{"compound": "low-density amorphous InGaZnO4 (5.24 g/cm³)", "system": "In atom (neighbours O at 2.05, 2.09, 2.10 and 2.16 Å; H at 1.97 Å; nearest metal Ga at 2.94 Å; 1.97 Å from the defect) at an O vacancy holding one H (charge 0; as H on metal; the missing O was bonded to 1 Ga and 2 Zn; nearest metals Ga at 1.7 Å, Zn at 1.8 Å, Zn at 1.8 Å, In at 3.1 Å and Zn at 3.5 Å)", "method": "LAK on r2SCAN geometries", "remark": "a learned potential made the glass; it may ionize in a larger cell; this form is never the stable one in HSE06", "atomic s spin population ρs in the PAW sphere [electrons]": 0.014, "p contribution to the atom's net spin in its projector augmented-wave (PAW) sphere [electrons]": 0.020, "d-orbital spin population in the atom's PAW sphere [electrons]": 0.006}